formula	space group	case	theory	calculated E<sub>g</sub> [eV]
Sn<sub>2</sub>ZrS<sub>2</sub>Se<sub>4</sub>	P3m1, no. 156	+1.2% uniaxial deformation along [0001]	TASK	1.23
LaBiAl2O6	Imm2	+1.5% uniaxial strain along [100]	DFT-HSE06	4.81
Al<sub>2</sub>LaSi<sub>2</sub>	P-3m1, no. 164	biaxially strained by +3% in the (0001) plane, cell otherwise fixed	DFT-HSE06	0.00
Pd<sub>3</sub>Pt<sub>6</sub>ScY<sub>2</sub>	C2/m, no. 12	-	DFT-HSE06	0.00